First-principles data

r2SCAN+rVV10 run on isolated slab with 6 metal-atom layers built from bulk non-polar Pbcn Hf0.5Zr0.5O2 in the (100) orientation, 4.9 x 5.7 x 5.2 Å reference cell for hkl, interleaved Hf and Zr planes, uncovered surfaces (remark: not checked against measurements; the k-mesh can miss a band edge) finished: electron affinity (EA) based on the bulk conduction band edge, averaged over the top and bottom surfaces = 2.74 eV
r2SCAN+rVV10 run on free-standing HfO2 slab (parent phase: polar orthorhombic Pca21, orientation: (110), cation layers: 8), polar axis: c, adsorbed H2O: 3 per face, cell area: 36 Å² (remark: not checked against measurements; sensitive to the arrangement of H; the k-mesh can miss a band edge) finished: electron affinity (EA) based on the bulk conduction band edge, averaged over the top and bottom surfaces = 0.80 eV
HSE06 on r2SCAN+rVV10 geometries run on free-standing ZrO2 slab (parent phase: polar orthorhombic Pca21, orientation: (100), cation layers: 6), polar axis: c, adsorbed HCl: 2 per face, cell area: 26 Å² (remark: not checked against measurements; sensitive to the arrangement of H; the k-mesh can miss a band edge) finished: electron affinity (EA) based on the bulk conduction band edge, averaged over the top and bottom surfaces = 4.10 eV
one-shot HSE06 on r2SCAN+rVV10 orbitals and geometries run on 12-cation-layer unsupported (110) slab of anatase TiO2 (space group I41/amd), uncovered surfaces (remark: not checked against measurements; one-shot gaps come out too wide in this compound; the k-mesh can miss a band edge) finished: electron affinity (EA) based on the bulk conduction band edge, averaged over the top and bottom surfaces = 3.92 eV